Computed values

r2SCAN predicts that rhombohedral Ba4Ag3Si20 (space group R3c, rhombohedral) has a net spin moment of 0.00 μ_B/atom. r2SCAN gives a dilute Rh solute in orthorhombic WMo (space group Cmmm, orthorhombic) an enthalpy of dissolution per Rh atom of 0.75 eV, a dissolution energy of rhodium at saturation of 1.15 eV, a ΔV_rel(Rh) of -1.6 Å³ and a binding energy E_b of the Rh–vacancy pair of 0.50 eV. HSE06 gives CsCuThSe2S (space group Cmcm) a theoretical E_gap of 2.69 eV. r2SCAN gives α-quartz SiO2 (space group P3_221, trigonal) an energy of the next band above the CBM at the same k-point, relative to the CBM of 3.49 eV, a minimum splitting between the top two valence bands near the VBM of 0.05 eV, a hole effective mass in the lightest direction of 2.42 m₀, a hole effective mass in the heaviest direction of 9.63 m₀, a magnitude of the exchange splitting of the valence band edge of 0.00 eV and a splitting between the top two valence bands at the VBM of 0.44 eV. HSE06 gives neutral V_O in orthorhombic Tl3Y5O12 (space group Pba2, orthorhombic) (O-rich conditions) an energy of formation of 2.21 eV. r2SCAN gives cubic Ni6GaO8 (space group Fm-3m, cubic) a theoretical E_gap of 0.00 eV. r²SCANh predicts that rhombohedral InAl3O6 (space group R3, rhombohedral) has a net spin moment of 0.00 μ_B/atom. r2SCAN gives orthorhombic BeSiN2 (space group Pmc2_1, orthorhombic) a CBM effective mass of 0.47 m₀.